Simulation summary

crystal	space group	functional	lowest ω_opt(Γ) (< 0 if imaginary) [1/cm]
ZrNb3C4	Pm-3m	r2SCAN	203.5